Calculated properties

F1 K1 O2 Te1 [P21/c] by r2SCAN → hole effective mass m_h* at 2° from the (100) normal 16 mₑ, effective hole mass parallel to b 17 mₑ, effective mass of holes at 2° to the c-axis 31 mₑ
SrPuBr6 [R-3] by r²SCAN+rVV10 shifted to the HSE06 gap → calculated offset of the absorption onset above the band gap 0.02 eV, direct-transition absorption onset at α = 10 × 10⁴ cm⁻¹ 2.67 eV, direct absorption coefficient at 589 nm 0.75 per μm, ideal PCE at 0.5 μm absorber thickness (direct transitions only) 19.6 %
Co1 Nb1 Sc1 [C2/m] by r2SCAN → mean ε2 over 800–2500 nm (interband only, no Drude term) 41
C14H12CdN6O2S2 [P21/c] by r²SCAN+rVV10 → average volume per atom 11.0 Å³ per atom
Bi2 Co1 Sc5 [Pbam] by r2SCAN → principal component of the electric field gradient at the cobalt site 9.16 ×10²¹ V/m², cobalt electric field gradient (EFG) asymmetry parameter 0.65, magnitude of the Co quadrupole coupling constant 93.0 MHz, highest ν_NQR(Co) 19.1 MHz, principal component of the electric field gradient at the bismuth site 11.0 ×10²¹ V/m², bismuth electric field gradient (EFG) asymmetry parameter 0.46
TiFe2Ni9 [P4/mmm] by r2SCAN → absorption cross section per particle volume (C_abs/V) for a small sphere immersed in water, 400 to 700 nm 10 μm²/μm³, absorption cross section per particle volume (C_abs/V) for a small sphere immersed in water, 700 to 1350 nm 2.5 μm²/μm³
S5 Sn2 U1 [C2/c] by r²SCAN+rVV10 → ΔE_f -0.82 eV/atom
Ba6Nb2O11 [P1] by r²SCAN shifted to the HSE06 gap → long-wavelength refractive index 1.99, optical dielectric constant 3.94, index of refraction at 589 nm 2.03, double refraction at long wavelengths 0.019, birefringence value (Δn) at λ = 589 nm 0.020, Abbe number 32
Mo1 Se2 Te4 W2 [P3m1] by r²SCAN+rVV10 → average Bader volume of W 15.7 Å^3, average Bader volume of Mo 15.7 Å^3, average Bader volume of Te 30.0 Å^3, average Bader volume of Se 27.2 Å^3
Ag1 Rh1 Sr2 [P21/m] by r2SCAN → plasma frequency 2.04 eV, Fermi velocity v_F (rms) 3.63 ×10⁵ m/s, λ × ρ_0 49.0 ×10⁻¹⁶ Ω m², ħω_p,min 1.71 eV, largest principal plasma frequency 2.36 eV, resistivity scaling figure of merit ρλ for the best axis 33.7 ×10⁻¹⁶ Ω m²
Ba8 Cu1 In2 [C2/m] by r2SCAN → maximum ρλ over the transport axes 126 ×10⁻¹⁶ Ω m²
Ag5 Al1 Zn2 [Pbam] by r2SCAN → bare Drude plasma energy 7.83 eV, lowest principal unscreened plasma frequency 7.40 eV, plasmonic figure of merit −ε′/ε″ at 633 nm 1.0, absorptance averaged over the solar spectrum in the opaque limit 20 %, daylight transmission at 10 nm thickness 27 %, hyperbolic bandwidth 0.00 eV
Mo3 Nb1 V2 [P4/mmm] by r2SCAN → elastic modulus c11 388 GPa, elastic modulus c12 152 GPa, elastic modulus c13 153 GPa, elastic modulus c33 396 GPa, elastic modulus c44 40.9 GPa, elastic modulus c66 40.2 GPa
Li3 Np1 Sb2 Se6 [C2/m] by r2SCAN → average volume per atom 23.8 Å³ per atom
Br1 Cl2 Pu1 [Cc] by r²SCAN+U → average volume per atom 34.7 Å³ per atom
Ag2 Cl8 K1 Mn1 [P-1] by r²SCAN+U+rVV10 → ΔE_f -1.01 eV/atom